At the HSE06 hybrid DFT level, Lu on Hf's site next to Ta on Hf's site in monoclinic HfO2 in P21/c (charge +1, spin 1/2, about C1 symmetry, nucleus: O with 3 Hf at 2.06 to 2.16 Å, 2.65 Å from the atom with the most spin) shows a ¹⁷O A-tensor eigenvalue of smallest magnitude of 0.17 MHz, a principal component of A(¹⁷O) with the second-largest magnitude of 0.31 MHz, a ¹⁷O A-tensor eigenvalue of largest magnitude of -35.9 MHz and a core correction A_1c to the ¹⁷O Fermi-contact hyperfine coupling of 10.1 MHz.